Simulation summary

At the r²SCAN level, Hf3Zr6Ti3Fe2Se4 [P31m] shows a ΔEf of -0.61 eV/atom.

According to SevenNet-0+D3(BJ) (machine-learned potential), W2Mo3S10 [Cm, no. 8] has a minimum optical phonon frequency ω_min at the Γ point (imaginary modes negative) of 49.09 cm^-1.

At the r²SCAN level, a neutral O vacancy defect (site 1 of 3) in K2S2O5 [P21/m, no. 11] (36-atom supercell, referenced to the pure elements) shows a ΔEf of 2.84 eV.

According to MS0, a (110)-oriented surface of TiTaCo2 [P4/mmm, no. 123] (slab thickness = 6.0 Å) has a density of states within about 0.2 eV of the Fermi energy of 0.977 states/eV per atom.